Calculated properties

HSE06, with r²SCAN's spin-orbit correction predicts that CaAs2O6 (Pnma) (wavelength: 193, thickness: 2000, diameter: 80, bias: 5, gap: HSE06, bands: semilocal) has a calculated photodiode band gap of 3.49 eV. HSE06, with r²SCAN's spin-orbit correction gives chalcopyrite MgSnP<sub>2</sub> (wavelength: 470, thickness: 500, diameter: 20, bias: 1.2, gap: HSE06, bands: semilocal) a calculated photodiode band gap of 2.09 eV. HSE06, with r²SCAN's spin-orbit correction gives AlGeTe (R-3m) (wavelength: 940, thickness: 800, diameter: 10, bias: 2.8, gap: HSE06, bands: hse06) a calculated photodiode band gap of 1.21 eV. HSE06, with r²SCAN's spin-orbit correction gives CdSiSb2 (I-42d) (wavelength: 850, thickness: 800, diameter: 10, bias: 2.8, gap: HSE06, bands: hse06) a calculated photodiode band gap of 0.80 eV. HSE06, with r²SCAN's spin-orbit correction gives Ge<sub>8</sub>Se<sub>7</sub>S (P-1) a calculated photodiode band gap of 1.39 eV. HSE06, with r²SCAN's spin-orbit correction predicts that CdSnSe3 (C2221) (wavelength: 470, thickness: 400, diameter: 20, bias: 0.8, gap: HSE06, bands: semilocal) has a calculated photodiode band gap of 1.79 eV. HSE06, with r²SCAN's spin-orbit correction gives Ga<sub>6</sub>GeAs<sub>4</sub>Se<sub>5</sub> (Imm2) (wavelength: 580, thickness: 500, diameter: 5, bias: 0, gap: HSE06, bands: semilocal) a calculated photodiode band gap of 1.26 eV. HSE06, with r²SCAN's spin-orbit correction gives HgZn2Te3 (Cc) a calculated photodiode band gap of 1.07 eV. HSE06, with r²SCAN's spin-orbit correction predicts that monoclinic HfO2 (P21/c) (wavelength: 208, thickness: 1200, diameter: 40, bias: 3, gap: HSE06, bands: semilocal) has a calculated photodiode band gap of 5.68 eV. HSE06, with r²SCAN's spin-orbit correction gives Se<sub>8</sub>S (C2) (wavelength: 580, thickness: 500, diameter: 5, bias: 0, gap: HSE06, bands: semilocal) a calculated photodiode band gap of 1.50 eV. HSE06, with r²SCAN's spin-orbit correction gives Ga<sub>2</sub>GeSbAs (Imm2) (wavelength: 850, thickness: 800, diameter: 10, bias: 2.8, gap: HSE06, bands: hse06) a calculated photodiode band gap of 0.58 eV. HSE06, with r²SCAN's spin-orbit correction gives HgGaAsBr<sub>2</sub> (Fddd) (wavelength: 355, thickness: 2000, diameter: 80, bias: 5, gap: HSE06, bands: semilocal) a calculated photodiode band gap of 2.29 eV.